Computed values

1. HfNbS₄ in P-3m1, neutral Hf vacancy (V(Hf)), 24-atom supercell, elemental reference states: r2SCAN+D3(BJ) E_f 9.61 eV
2. CuPt in P4/mmm: MEAM (force field) volume per atom 13.5 Å^3/atom
3. rock-salt InN in Fm-3m, (110) surface, 9.9 Å film: PBE+D3 calculated band gap 0.00 eV; vs measured: bulk InN (wurtzite, P63mc): band gap 0.7 eV (298 K, approximate)
4. CoFe in Cmmm, (100)-oriented surface, film 6.9 angstroms in thickness: PBEsol density of states N(E) averaged over approximately EF ± 0.2 eV 1.055 states/eV per atom, spin polarization near the Fermi level -78.26 %, largest local magnetic moment (spin contribution) 2.933 μB
5. AlGa₃PAs₂Sb in Cm: MACE-MPA-0 (machine-learned potential) volume per atom 24.2 Å^3/atom
6. CoCu₂, (001) thin film, around 11 angstroms thick, outermost copper swapped out for ruthenium: BLYP work function 4.90 eV
7. Cd₃F₂Br₃Cl in Fmm2: PBE conduction-band effective mass 0.28 m_e
8. Th₄O₄Se₃S in I4mm: PBEsol directional harmonic mean hole mass ⟨1/mh*⟩⁻¹ 0.349 m_e, Hill shear modulus 66.47 GPa, VRH Young's modulus 171.1 GPa, highest Gamma-point phonon wavenumber of the calculated cell 492.3 cm^-1, ΔE_mix vs. P4/nmm ThOSe and P4/nmm ThOS 7.661 meV/atom, Voigt-Reuss-Hill Poisson ratio ν_VRH 0.287